alpha-quartz SiO₂, Ge–S defect pair (Ge_Si–S_O), charge -1, spin 1/2, about C1 symmetry, nucleus: O with 2 Si at 1.61 Å, 3.42 Å from the atom with the most spin by PBEsol on HSE06 geometries (remark: a lower, rearranged state exists) → isotropic ¹⁷O hyperfine coupling a -9.08 MHz, axial ¹⁷O hyperfine coupling b (A∥ = a + 2b) -0.74 MHz, quadrupole coupling eQVzz/h of ¹⁷O -5.22 MHz, net spin on the atom (in its Voronoi cell) 0.016 electrons
theta-Al₂O₃, Ga–vacancy defect pair (Ga_Al–V_O), charge +1, spin 1/2, on the Al site with 4 O at a mean 1.77 Å and the O site with 3 Al at a mean 1.83 Å, about Cs symmetry, nucleus: O with 4 Al at 1.85 to 2.00 Å, 4.05 Å from the atom with the most spin by r2SCAN on HSE06 geometries (remark: this charge is never the stable one; in a test radical the isotropic part was over 25% off the all-electron value) → isotropic ¹⁷O hyperfine coupling a -13.6 MHz, axial ¹⁷O hyperfine coupling b (A∥ = a + 2b) -2.64 MHz
monoclinic ZrO2 [P21/c], Ta on Zr's site next to a vacancy of O, charge 0, spin 1/2, on the O site with 4 Zr at a mean 2.21 Å, about C1 symmetry, nucleus: O with 1 Ta at 2.04 Å and 2 Zr at 2.07 to 2.15 Å, 2.04 Å from the atom with the most spin by hybrid DFT (HSE06) → isotropic ¹⁷O hyperfine coupling a 0.87 MHz, axial ¹⁷O hyperfine coupling b (A∥ = a + 2b) -4.65 MHz, quadrupole coupling eQVzz/h of ¹⁷O -1.67 MHz, field-gradient asymmetry η 0.74, net spin on the atom (in its Voronoi cell) 0.052 electrons, net p spin on the atom (in its PAW sphere) 0.012 electrons
monoclinic HfO₂ [No. 14], La–Cu defect pair (La_Hf–Cuᵢ), charge +1, spin 1/2, about C1 symmetry, nucleus: O with 1 Cu at 1.91 Å, 2 Hf at 2.06 to 2.17 Å and 1 La at 2.34 Å, 1.91 Å from the atom with the most spin by PBEsol on HSE06 geometries → isotropic ¹⁷O hyperfine coupling a -33.2 MHz, axial ¹⁷O hyperfine coupling b (A∥ = a + 2b) -17.9 MHz, quadrupole coupling eQVzz/h of ¹⁷O -4.37 MHz, net spin on the atom (in its Voronoi cell) 0.108 electrons
ordered Hf₀.₅Zr₀.₅O₂ [No. 7], C–Sc defect pair (C_O–Sc_Hf), polar orthorhombic phase, Hf and Zr in alternate (001) planes, charge 0, spin 1/2, on the O site with 2 Hf and 1 Zr at a mean 2.11 Å, about C1 symmetry, nucleus: O with 2 Hf at 2.13 to 2.18 Å and 2 Zr at 2.16 to 2.28 Å, 4.39 Å from the atom with the most spin by DD-PBE0 on HSE06 geometries (remark: this charge is never the stable one) → isotropic ¹⁷O hyperfine coupling a -9.03 MHz, axial ¹⁷O hyperfine coupling b (A∥ = a + 2b) -3.14 MHz, quadrupole coupling eQVzz/h of ¹⁷O -1.31 MHz, net spin on the atom (in its Voronoi cell) 0.018 electrons
β-Ga₂O₃ [No. 12], Li–N defect pair (Li_Ga–N_O), charge +1, spin 1, on the Ga site with 4 O at a mean 1.84 Å and the O site with 3 Ga at a mean 1.91 Å, about C1 symmetry, nucleus: O with 3 Ga at 1.80 to 1.95 Å, 2.67 Å from the atom with the most spin by PBEsol on HSE06 geometries → isotropic ¹⁷O hyperfine coupling a -1.09 MHz, axial ¹⁷O hyperfine coupling b (A∥ = a + 2b) -2.96 MHz, quadrupole coupling eQVzz/h of ¹⁷O 5.14 MHz, net spin on the atom (in its Voronoi cell) 0.034 electrons
argutite (GeO₂), Fe on the Ge site (Fe_Ge), charge 0, spin 1, about D2h symmetry, nucleus: O with 3 Ge at 1.87 to 1.93 Å, 4.31 Å from the atom with the most spin, mean of 2 alike by DD-PBE0 on HSE06 geometries → isotropic ¹⁷O hyperfine coupling a 0.26 MHz, axial ¹⁷O hyperfine coupling b (A∥ = a + 2b) 0.38 MHz, quadrupole coupling eQVzz/h of ¹⁷O 8.21 MHz, net spin on the atom (in its Voronoi cell) -0.004 electrons
hexagonal La₂O₃ [No. 164], N–Y defect pair (N_O–Y_La), charge 0, spin 1/2, on the O site with 6 La at a mean 2.73 Å, about Cs symmetry, nucleus: O with 4 La at 2.37 to 2.45 Å, 3.16 Å from the atom with the most spin by hybrid DFT (HSE06) → isotropic ¹⁷O hyperfine coupling a -1.33 MHz, axial ¹⁷O hyperfine coupling b (A∥ = a + 2b) -1.60 MHz, quadrupole coupling eQVzz/h of ¹⁷O -0.53 MHz, field-gradient asymmetry η 0.42, net spin on the atom (in its Voronoi cell) 0.010 electrons, net p spin on the atom (in its PAW sphere) 0.006 electrons